First-principles data

formula & space group & case & method & largest spin moment on one atom [μB] & observed \\
\hline
ScNiBi & F-43m, #216 & on the lattice of YNiBi & PBEsol & 0.000 & - \\
CsVBr$_3$ & P6$_3$/mmc, #194 & - & LDA & 2.438 & ordered moment 1.8 μB (CsNiCl3 type, for V, extrapolated to 0 K, neutron diffraction) \\